DFT results

| compound | space group | case | method | remark | net spin moment of the cell [μB] | largest spin moment on one atom [μB] |
|---|---|---|---|---|---|---|
| Mg3CdZn2Se6 | Cm | P substituting for Se (site 2 of 6), 1 in 18 | PBEsol+D3(BJ) | - | 0.997 | 0.175 |
| α-Y₂NCl₃ | - | neutral v_Cl defect (8-fold site), supercell size: 24 atoms | DFT (LDA) | doubtful | 0.111 | 0.035 |
| LaLi₃At₆ | C2 | neutral v_At defect (site 3 of 3), supercell size: 30 atoms | DFT-r2SCAN | - | 1 | 0.314 |
| Zn₂HgSSe₂ | Cm | Sb_Se defect (next to 2 Hg and 2 Zn), substitution level 1/12 | DFT-PBEsol | doubtful | 0.327 | 0.057 |